{"formula": "RhSeI", "sg": "P21/m", "case": "sheet, 2 layers", "xc": "DFT (LDA)", "cleavage energy [J/m²]": 0.2}
{"formula": "InGa₅TeSe₅", "sg": "#8", "case": "2D form, thickness 1 layer", "xc": "r²SCAN+D3(BJ)", "cleavage energy [J/m²]": 0.3}
{"formula": "Hf₅Se₆Te₄", "sg": "#8", "case": "2D form, 2-layer stack", "xc": "r²SCAN+D3(BJ)", "cleavage energy [J/m²]": 0.3}
{"formula": "CdSn₇O₈", "sg": "#25", "case": "2D form, thickness 1 layer", "xc": "rVV10", "cleavage energy [J/m²]": 0.5}
{"formula": "MoTlOI4", "sg": "C2", "case": "sheet, 3 layers", "xc": "rVV10", "remark": "not the ground state", "cleavage energy [J/m²]": 0.4}
{"formula": "Sb₄SeTe₅", "sg": "#10", "case": "2D form, 2-layer stack", "xc": "MACE-MPA-0+D3(BJ) (machine-learned potential)", "cleavage energy [J/m²]": 0.5}
{"formula": "AlSCl", "sg": "#156", "case": "2D form, 2-layer stack", "xc": "rev-vdW-DF2", "cleavage energy [J/m²]": 0.3}
{"formula": "BiSbS₃", "sg": "#12", "case": "2D form, 2-layer stack", "xc": "r²SCAN+D3(BJ)", "cleavage energy [J/m²]": 0.3}
{"formula": "TlCuSe", "sg": "P4/nmm", "case": "sheet, 1 layer", "xc": "r²SCAN+rVV10", "cleavage energy [J/m²]": 0.4}
{"formula": "InGa₃Se₄", "sg": "#10", "case": "2D form, 2-layer stack", "xc": "HSE06+D3", "cleavage energy [J/m²]": 0.2}
{"formula": "TeSe₂", "sg": "#166", "case": "2D form, 2-layer stack", "xc": "DFT (LDA)", "cleavage energy [J/m²]": 0.3}
{"formula": "Bi₃Se₄", "sg": "#166", "case": "2D form, thickness 1 layer", "xc": "DFT (LDA)", "cleavage energy [J/m²]": 0.3}
{"formula": "NbPo₂H", "sg": "#160", "case": "2D form, thickness 1 layer", "xc": "HSE06+D3", "cleavage energy [J/m²]": 0.3}
{"formula": "InS", "sg": "#166", "case": "2D form, thickness 1 layer", "xc": "rVV10", "cleavage energy [J/m²]": 0.3}
{"formula": "InSiTe₃", "sg": "#162", "case": "2D form, 2-layer stack", "xc": "HSE06+D3", "cleavage energy [J/m²]": 0.2}
{"formula": "BiSbSe₂Te", "sg": "#11", "case": "2D form, 2-layer stack", "xc": "r²SCAN+D3(BJ)", "cleavage energy [J/m²]": 0.3}
{"formula": "LiCrBr4", "sg": "P2/m", "case": "sheet, 2 layers", "xc": "r²SCAN+rVV10", "cleavage energy [J/m²]": 0.2}
{"formula": "Mg2BrI3", "sg": "Pm", "case": "sheet, 3 layers", "xc": "rVV10", "cleavage energy [J/m²]": 0.3}
{"formula": "MoSSe", "sg": "#58", "case": "2D form, 2-layer stack", "xc": "r²SCAN+D3(BJ)", "cleavage energy [J/m²]": 0.5}
{"formula": "In₃GaSe₄", "sg": "#6", "case": "2D form, 2-layer stack", "xc": "r²SCAN+D3(BJ)", "cleavage energy [J/m²]": 0.3}
{"formula": "TlAu₃O₆", "sg": "#12", "case": "2D form, 2-layer stack", "xc": "r²SCAN+rVV10", "cleavage energy [J/m²]": 0.6}
{"formula": "InGaSe₃", "sg": "#11", "case": "2D form, 2-layer stack", "xc": "PET-OMAD-S+D3(BJ) (machine-learned potential)", "cleavage energy [J/m²]": 0.2}
{"formula": "CdI₂", "sg": "#164", "case": "2D form, 2-layer stack", "xc": "HSE06+D3", "cleavage energy [J/m²]": 0.1}
{"formula": "Sn₂SSe₃", "sg": "#166", "case": "2D form, thickness 1 layer", "xc": "r²SCAN+D3(BJ)", "cleavage energy [J/m²]": 0.3}